Calculated properties

Compound	Case	Theory	Remark	Result
amorphous SiO$_2$ surface with an OH density of 4.1 nm⁻²	etch step (*O)2SiF(OH) + HF(g) + H2O(g) → (*O)2SiF2 + H2O(g) + H2O(g) (HF replacing OH, with H2O as the proton's relay), site with one Si atom initially bonded to one F (1.59 Å) and three O (1.59, 1.61, 1.63 Å), 1.45 nm² surface cell	ωB97M-V//r2SCAN+rVV10	r2SCAN+rVV10 missed its lab check on barriers; one patch of a glass that a learned potential made; one site of one small amorphous model; the products lie above the transition state; the reference surface relaxed to a lower form; the saddle covers only part of the step; the surface is metastable, as it has a lower form	energy barrier from the adsorbed state 0.58 eV; TS energy relative to separated reactants -0.64 eV; effective barrier including desorption, defined as the largest rise from any state to a later state 1.10 eV
amorphous Al$_2$O$_3$ surface with an OH density of 7.2 nm⁻²	reaction O-H* + HfCp(OMe)3 → O-Hf(OMe)3* + CpH (HfCp(OMe)3 = (cyclopentadienyl)trimethoxohafnium), supercell area of 1.11 nm²	rev-vdW-DF2//r2SCAN+rVV10	r2SCAN+rVV10 missed its lab check on barriers; a higher saddle may lie on the way; a lower path may exist; crowded by its periodic images; one patch of a glass that a learned potential made; other bonds change too; the slab has a lower form	reaction barrier from the adsorbed state 1.04 eV; TS energy relative to separated reactants -0.59 eV
clean (001) surface of silicon with 2×1 periodicity	reaction GeH4(g) → GeH3* + H* (dissociative adsorption) at facing atoms of two dimer rows (bare Si and bare Si), surface supercell of 2.36 nm²	r2SCAN+rVV10	this method missed its lab check on barriers; a state with two lone dangling bonds may have a lower, spin-polarized form	energy barrier measured from the adsorbed state 0.02 eV; transition state energy with respect to the isolated reactants -0.46 eV; backward reaction barrier 1.72 eV; overall energy barrier (largest rise from any state to a later one) 0.02 eV
beta-Si$_3$N$_4$ (0001) surface, 6.0 NH$_2$/nm² + 6.0 NH/nm²	reaction N-MoF5* + N2H4 → N-MoF4(NHNH2)* + HF (co-reactant's ligand exchange; following N-H* + MoF6 → N-MoF5* + HF; the grafted Mo is bonded to one N of the surface; one surface proton has also moved), surface supercell of 1.50 nm²	RPBE//r2SCAN+rVV10	r2SCAN+rVV10 missed its lab check on barriers; a higher saddle may lie on the way; the saddle covers only a later part of the step	energy barrier measured from the adsorbed state 0.34 eV; transition state energy with respect to the isolated reactants 0.67 eV; reverse barrier from the adsorbed products 0.52 eV; energetic span of the reaction path, desorption included (largest rise from any state to a later one) 0.67 eV
amorphous WO$_3$ with an OH density of 4.1 nm⁻², as a model of native W oxide	reaction RuCpEt(CO)2 → Ru(C5H5)(CO)2* + Et* (RuCpEt(CO)2 = dicarbonyl(cyclopentadienyl)(ethyl)ruthenium), supercell area of 1.46 nm²	HSE06-D3(BJ)//r2SCAN+rVV10	r2SCAN+rVV10 missed its lab check on barriers; from a constrained structure, not a true saddle; one patch of a glass that a learned potential made	reaction barrier from the adsorbed state 1.02 eV; TS energy relative to separated reactants 0.07 eV
Re(0001) with 1.0×10¹⁴ F/cm² on its terrace	etch step *ReF3 + *F → ReF4(g) (the Re is an adatom, and takes F from the terrace), cell area 1.05 nm²	RPBE//r2SCAN+rVV10	not checked against measurements; a higher saddle may lie on the way	E$_{act}$ 0.72 eV; reverse barrier from the adsorbed products 0.33 eV
2×1-reconstructed Si(001) with rebonded SB steps, otherwise H-terminated	reaction PH3(g) → PH2* + H* (dissociative adsorption; PH2 goes to the Si atom and H to the Ge atom) at two neighbouring rebonded atoms at a step's foot (bare Si and bare Ge), surface supercell of 4.73 nm²	r2SCAN+rVV10	this method missed its lab check on barriers	energy barrier measured from the adsorbed state 0.16 eV; transition state energy with respect to the isolated reactants -1.00 eV; backward reaction barrier 1.27 eV
amorphous Ta$_2$O$_5$ surface with an OH density of 4.7 nm⁻²	reaction C4H10O3P* + H2 → BuPO3H2 + H* at a full inhibitor layer of butylphosphonic acid (bound by BuPO3H2 + OH* → PC4H10O3* + H2O; 4.7 per nm²), supercell area of 1.27 nm²	rev-vdW-DF2//r2SCAN+rVV10	r2SCAN+rVV10 missed its lab check on layers' densities and losses; one patch of a glass that a learned potential made; the reference surface relaxed to a lower form; the slab has a lower form	reaction barrier from the adsorbed state 0.81 eV; TS energy relative to separated reactants 0.67 eV; reaction energy with the products still adsorbed, referenced to the separated reactants 0.62 eV; overall energy change of reaction from isolated reactants to isolated products 2.42 eV; reaction energy for desorption of the gaseous product 1.79 eV